Calculated properties

When FeMg<sub>2</sub>Nb<sub>2</sub>O<sub>8</sub> (#15) is calculated with r2SCAN+U, the calculated lowest direct bandgap is 2.21 eV and the bandgap calculated with spin–orbit coupling (SOC) is 2.13 eV.